First-principles data

Task: estimate the HSE06 result for the (100) surface of HP2-SiS2 (space group P21/c) (ending in half a plane of Si over 0.5 S (out of 2 S), 1.5 S (out of 2 S), half a plane of Si and S, from the bulk band edges).
Answer: ionisation energy 7.05 eV

Task: estimate the r²SCAN+rVV10 result for a (0001)-oriented surface of h-BN (space group P63/mmc) (outermost layer BN, subsurface BN, from the bulk band edges).
Answer: ionisation energy 6.09 eV

Q: What does r2SCAN give for a (001)-oriented surface of La5CuTi2O7S5 (space group Pnma) (outermost layer S, subsurface a half layer of La, LaS and O, from the bulk band edges)?
A: The ionisation energy is 4.91 eV.

Task: estimate the HSE06 result for a (112)-oriented surface of Sr3AlO4F (space group I4/mcm) (outermost layer a half layer of Sr4O2, subsurface 2 O, from the bulk band edges).
Answer: ionisation energy 3.66 eV

Q: What does HSE06 give for a (010)-oriented surface of bismuth zinc vanadium oxide (BiZn2VO6) (space group P-1) (outermost layer O, subsurface ZnO, from the bulk band edges)?
A: The ionisation energy is 7.90 eV.

Q: What does HSE06 give for the (001) surface of CaSe2O5 (space group Pbca) (ending in O over O, from the bulk band edges)?
A: The ionisation energy is 7.17 eV.

Task: estimate the HSE06 result for a (11-1)-oriented surface of Be2Sn2As3P (space group C2) (outermost layer As, subsurface Be, from the bulk band edges).
Answer: ionisation energy 5.25 eV

Q: What does r2SCAN give for a (100)-oriented surface of yttrium copper oxide (Y2Cu2O5) (space group Pnma) (outermost layer CuO2, subsurface CuO2 and Y4O2, from the bulk band edges)?
A: The ionisation energy is 5.35 eV.

Task: estimate the HSE06 result for a (001)-oriented surface of scandium iridium oxide (Sc2IrO6) (space group P42/mnm) (outermost layer Sc, subsurface 2 O, from the bulk band edges).
Answer: ionisation energy 5.05 eV

Q: What does HSE06 give for the (101) surface of ZrCuSiAs-type LaZnAsO (space group P4/nmm) (ending in As over ZnO, from the bulk band edges)?
A: The ionisation energy is 4.81 eV.

Q: What does r2SCAN give for the (001) surface of Cu10Hg3Zn2Sn5S20 (space group C2) (ending in S over Cu, S, Sn, S, Cu, S, Hg, S, Cu and S, from the bulk band edges)?
A: The ionisation energy is 6.17 eV.

Q: What does HSE06 give for a (010)-oriented surface of LaC6N9 (space group Cmcm) (outermost layer N, subsurface 2 C, from the bulk band edges)?
A: The ionisation energy is 7.73 eV.